Calculations on magnesium replacing zirconium adjacent to an oxygen monovacancy in monoclinic zirconium dioxide in P2₁/c, No. 14 (charge -1, spin 1/2, on the O site with 3 Zr at a mean 2.09 Å, about C1 symmetry, nucleus: O with 4 Zr at 2.16 to 2.28 Å, 2.23 Å from the atom with the most spin) with DD-PBE0 on HSE06 geometries yield an isotropic hyperfine parameter a for ¹⁷O of -6.92 MHz, an axial component of the ¹⁷O hyperfine tensor, (A∥ − A_iso)/2 of -1.51 MHz, a quadrupolar coupling constant χ of oxygen-17 of -0.59 MHz and a Voronoi spin population of the atom of 0.011 electrons.